DFT results

bare amorphous HfO2, surface Hf atom (bonded to 7 O; 2.2 Å below the surface's top heavy atom; one of 2 alike) / PBEsol ΔSCF on r²SCAN+rVV10 geometries (remark: its lab check passed, but had no case like this; one small patch, and a learned potential made the glass; its calibration, in a metal, may not carry over; less sure for a transition metal in a compound) / Hf 4f7/2 CEBE (vs. vacuum, calibrated to one measured line) 21.68 eV
α-cristobalite SiO2(101) with 4.9 single silanols per nm², Hf atom (in C7H20HfN3; bonded to 3 N, and to 2 O of the surface) of the adsorbed product of the step O-Hf(NEtMe)3* + MeNH2 → O-Hf(NHMe)(NEtMe)2* + HNEtMe (earlier: Hf(NEtMe)4 binds at O-H and loses NEtMe as HNEtMe), coverage 0.61 per nm² / r²SCAN ΔSCF on r²SCAN+rVV10 geometries (remark: its lab check passed, but had no case like this; its calibration, in a metal, may not carry over; the product may have lower forms; less sure for a transition metal in a compound) / BE(Hf 4f7/2) relative to E_vac of the surface prior to adsorption (single-line experimental calibration) 20.98 eV